crystal & symmetry & system & theory & remark & result \\
\hline
Si-XII & - & +1% biaxial strain in the (0001) plane & SevenNet-0 (machine-learned potential) & - & energy relative to the unstrained cell -16.28 meV/atom; mean in-plane stress, positive in tension 1.881 GPa \\
MoGeSi & I4mm & +4.5% uniaxial strain along [110] & PET-OMAD-S (machine-learned potential) & - & energy relative to the unstrained cell 28.95 meV/atom; uniaxial stress, positive in tension 14.13 GPa \\
PdPt2Te3 & Cmc21 & +2% biaxial strain in the (001) plane & PBE & doubtful & energy relative to the unstrained cell 8.870 meV/atom \\
Cd3Hg2S2Te3 & Cm, monoclinic & +3% biaxial strain in the (001) plane & PET-OMat-S (machine-learned potential) & - & energy relative to the unstrained cell 7.103 meV/atom; mean in-plane stress, positive in tension 1.153 GPa \\
Cd4SSeTe2 & P3m1 & -2% uniaxial strain along [0001] & MACE-MPA-0 (machine-learned potential) & - & energy relative to the unstrained cell 2.011 meV/atom; uniaxial stress, positive in tension -0.976 GPa \\
WC-type CrC & - & -3% biaxial strain in the (0001) plane & MACE-MPA-0 (machine-learned potential) & - & energy relative to the unstrained cell 35.76 meV/atom; mean in-plane stress, positive in tension -26.34 GPa \\
L12 LaSn3 & Pm-3m & +1.5% uniaxial strain along [001] & LDA & - & energy relative to the unstrained cell 1.070 meV/atom; uniaxial stress, positive in tension 0.806 GPa \\
zinc-blende BAs & - & +3.38% shear strain between [001] and [110] & PET-OMat-S (machine-learned potential) & - & energy relative to the unstrained cell 6.786 meV/atom; shear stress 4.579 GPa \\
CuPt-type InGaAs2 & - & -1% biaxial strain in the (0001) plane & PBE & - & energy relative to the unstrained cell 2.007 meV/atom; mean in-plane stress, positive in tension -1.190 GPa \\
TaNbC2 & P-6m2 & +3% uniaxial strain along [11-20] & PBEsol & doubtful & energy relative to the unstrained cell 0.343 meV/atom \\
14H-SiC & - & -1.6% uniaxial strain along [1-100] & PET-OMat-S (machine-learned potential) & - & energy relative to the unstrained cell 3.911 meV/atom; uniaxial stress, positive in tension -7.444 GPa \\
CdSnO3 & C2/m, monoclinic & +0.8% biaxial strain in the (100) plane & MACE-MPA-0 (machine-learned potential) & - & energy relative to the unstrained cell 0.716 meV/atom; mean in-plane stress, positive in tension 0.996 GPa \\
RbKCl2 & P4/mmm, tetragonal & -0.8% uniaxial strain along [001] & PBE & - & energy relative to the unstrained cell 0.343 meV/atom; uniaxial stress, positive in tension -0.344 GPa \\
Pb5Se3Te2 & C2/m, monoclinic & -1% biaxial strain in the (001) plane & PBEsol & - & energy relative to the unstrained cell 1.846 meV/atom; mean in-plane stress, positive in tension -0.967 GPa \\
Ge5Si3 & P3m1, trigonal & +1% uniaxial strain along [11-20], other dimensions held & PW91 & - & energy relative to the unstrained cell 1.013 meV/atom; uniaxial stress, positive in tension 1.437 GPa \\
Mg10GeBi & C2, monoclinic & +2.4% biaxial strain in the (001) plane, other dimensions held & PBE & doubtful & energy relative to the unstrained cell 6.248 meV/atom \\
BaReO3 & P63mc & -2% biaxial strain in the (0001) plane & PBEsol & doubtful & energy relative to the unstrained cell 7.053 meV/atom \\
In5PAs4 & Cm, monoclinic & -1.5% biaxial strain in the (001) plane & GFN1-xTB (tight binding) & - & energy relative to the unstrained cell 2.438 meV/atom; mean in-plane stress, positive in tension -0.939 GPa \\
wurtzite AlAs & - & +3% biaxial strain in the (0001) plane & PBEsol & - & energy relative to the unstrained cell 19.39 meV/atom; mean in-plane stress, positive in tension 4.367 GPa \\
CoPt7Ni6 & C2/m, monoclinic & +0.5% uniaxial strain along [001] & MACE-MPA-0 (machine-learned potential) & - & energy relative to the unstrained cell 0.206 meV/atom; uniaxial stress, positive in tension 0.986 GPa \\
rock-salt GdN & - & +0.5% biaxial strain in the (110) plane & PET-OMat-S (machine-learned potential) & - & energy relative to the unstrained cell 0.710 meV/atom; mean in-plane stress, positive in tension 1.486 GPa \\
C & - & two-dimensional structure, +1% uniaxial strain in its plane, at right angles to a shortest lattice vector, other dimensions held & PBE & doubtful: the k-mesh, or the interpolation on it, may be too coarse & energy relative to the unstrained cell 1.864 meV/atom; uniaxial stress, positive in tension 3.042 N/m \\
Fe7CoPdNi5 & P4mm, tetragonal & -0.5% biaxial strain in the (001) plane & MACE-MPA-0 (machine-learned potential) & - & energy relative to the unstrained cell 0.383 meV/atom; mean in-plane stress, positive in tension -1.069 GPa \\
Mg2GaVP4 & I-4, tetragonal & +1% biaxial strain in the (100) plane & PBEsol & - & energy relative to the unstrained cell 0.773 meV/atom; mean in-plane stress, positive in tension 0.580 GPa \\